Benchmark for BaZn2Sb2 (Pnma)

Lattice thermal conductivity at 300 K: calculated: Boltzmann equation in PET-MAD, on a structure that the potential relaxed and DFT didn't, by the Boltzmann equation in a learned potential 1.11 W/(m K) | measured: 1.6 W/(m K) (thermal conductivity, polycrystal, p-type)